Task: estimate the PBEsol ΔSCF on r²SCAN+rVV10 geometries result for a surface Mo atom (bonded to 10 Mo, and to C and Zn of the adsorbate; 0.2 Å above the adsorbate-free surface's top heavy atom) beside intact adsorbed ZnEt2 on clean Mo(110) (adsorption density 0.89 nm⁻²) (remark: its lab check passed, but had no case like this; at best metastable, as a reacted form is lower).
Answer: Mo 3d5/2 binding energy (referenced to the Fermi level, calibrated to one measured line) 227.73 eV and molybdenum 3d5/2 core-electron binding energy shift (ΔCEBE) from the same level in the substrate -0.16 eV